r²SCAN+rVV10 predicts that the reaction O-H* + GaMe3 → O-GaMe2* + CH4 (GaMe3 = trimethylgallium) at a full inhibitor layer of (dimethylamino)trimethylsilane (bound by SiMe3(NMe2) + H* → SiC3H9* + C2H7N; 2.5 per nm²), less one molecule per cell, on a-HfO2 with an OH site density of 6.7 sites/nm² (slab cell with a surface area of 1.19 nm²) (remark: one patch of a glass that a learned potential made) has a reacting H-C distance at the transition state of 1.42 Å, a reacting Ga-O distance at the transition state of 1.92 Å, a reacting O-H distance at the transition state (shortest of 3) of 0.98 Å, a reacting O-H distance at the transition state (longest of 3) of 4.15 Å and a reacting Ga-C distance at the transition state of 2.21 Å.